The (001) surface of Mo2N in Pmmn (ending in N over Mo) was studied in r2SCAN, where its outward displacement of the outermost N atoms relative to the slab centre equals -0.11 angstrom.
The (100) surface of β-BiFeO3 in Pnma (ending in 2 O over Bi, from the bulk band edges) was studied in HSE06, where its IP equals 6.39 eV.
ErB2C2(101) in P4/mbm (half a plane of Er termination above BC) was studied in r2SCAN, where its surface energy per unit area equals 1.97 J m⁻².
Within r2SCAN with HSE06 band edges, a vacant Li site (Va_Li) in hexagonal Li3P (defect at 4f (1/3, 2/3, 0.58), optimal synthesis conditions for its formation) is found to have a defect formation energy of the 0 charge state for E_F at the valence band edge of 1.20 eV and a defect formation energy of the -1 charge state for E_F at the valence band edge of 1.33 eV.